{"compound": "orthorhombic Ti3MoRh", "space_group": "Cmcm, no. 63", "method": "PET-MAD-S 1.6 (machine-learned potential)", "shear modulus (VRH average) [GPa]": 63.98, "Hill-averaged Young's modulus [GPa]": 167.7, "Poisson's ratio (Hill)": 0.310, "polycrystalline P-wave velocity [km/s]": 5.658, "transverse elastic wave velocity in the polycrystal [km/s]": 2.967, "θ_D from elastic constants [K]": 395.0}
{"compound": "trigonal Ca2PbI6", "space_group": "P-31m, no. 162", "method": "MACE-MPA-0+D3(BJ) (machine-learned potential)", "shear modulus (VRH average) [GPa]": 5.59, "Hill-averaged Young's modulus [GPa]": 14.57, "elastic stiffness coefficient c11 [GPa]": 30.22, "elastic stiffness coefficient c12 [GPa]": 10.30, "elastic stiffness coefficient c13 [GPa]": 6.47, "elastic stiffness coefficient c33 [GPa]": 13.88}
{"compound": "tetragonal NbNi", "space_group": "P4/mmm, no. 123", "method": "PET-OMat-S (machine-learned potential)", "shear modulus (VRH average) [GPa]": 52.33, "Hill-averaged Young's modulus [GPa]": 143.0, "elastic stiffness coefficient c11 [GPa]": 310.9, "elastic stiffness coefficient c12 [GPa]": 103.9, "elastic stiffness coefficient c13 [GPa]": 124.3, "elastic stiffness coefficient c33 [GPa]": 277.4, "experiment": "NbNi (amorphous): Young's modulus = 129 GPa"}
{"compound": "cubic Ca2NH (calcium nitride hydride)", "space_group": "Fd-3m, no. 227", "method": "r²SCAN", "shear modulus (VRH average) [GPa]": 43.35, "Hill-averaged Young's modulus [GPa]": 104.4, "elastic stiffness coefficient c11 [GPa]": 105.0, "elastic stiffness coefficient c12 [GPa]": 35.68, "elastic stiffness coefficient c44 [GPa]": 50.34, "Poisson's ratio (Hill)": 0.204}
{"compound": "monoclinic Ca2Ag7AuP4", "space_group": "Pm, no. 6", "method": "PET-MAD-S 1.6 (machine-learned potential)", "shear modulus (VRH average) [GPa]": 26.84, "Hill-averaged Young's modulus [GPa]": 72.31, "highest phonon frequency at q = 0 for the cell used in the calculation [cm-1]": 299.3, "Poisson's ratio (Hill)": 0.347, "polycrystalline P-wave velocity [km/s]": 3.961, "transverse elastic wave velocity in the polycrystal [km/s]": 1.918}
{"compound": "monoclinic NaSnF2Cl", "space_group": "P21/m, no. 11", "method": "PET-MAD-S 1.6 (machine-learned potential)", "shear modulus (VRH average) [GPa]": 8.86, "Hill-averaged Young's modulus [GPa]": 24.02, "Poisson's ratio (Hill)": 0.355, "polycrystalline P-wave velocity [km/s]": 3.253, "transverse elastic wave velocity in the polycrystal [km/s]": 1.542, "θ_D from elastic constants [K]": 193.0}
{"compound": "La4RuAu", "space_group": "C2/c", "method": "PET-OMAD-S (machine-learned potential)", "shear modulus (VRH average) [GPa]": 9.98, "Hill-averaged Young's modulus [GPa]": 27.66, "Poisson's ratio (Hill)": 0.385, "polycrystalline P-wave velocity [km/s]": 2.523, "transverse elastic wave velocity in the polycrystal [km/s]": 1.090, "θ_D from elastic constants [K]": 120.6}
{"compound": "monoclinic Al8N4AsP3", "space_group": "Cm, no. 8", "method": "SevenNet-l3i5 (machine-learned potential)", "shear modulus (VRH average) [GPa]": 40.55, "Hill-averaged Young's modulus [GPa]": 106.7, "highest phonon frequency at q = 0 for the cell used in the calculation [cm-1]": 589.5, "ΔE_mix vs. Pmn21 Al2NP and Pmn21 Al2NAs [meV per atom]": -0.516, "Poisson's ratio (Hill)": 0.316, "Vickers hardness predicted by an empirical model [GPa]": 6.124}